When gaseous SeHCl⁻ (doublet, anion of: chlorohydridoselenium) is calculated with ωB97X-D3(BJ), the net atomic charge of selenium in the Hirshfeld scheme is -0.38 e, the net atomic charge of hydrogen in the Hirshfeld scheme is 0.00 e, the net atomic charge of chlorine in the Hirshfeld scheme is -0.62 e, the Hirshfeld spin on Se is 0.68, the Hirshfeld spin on H is 0.01 and the Hirshfeld spin on Cl is 0.30.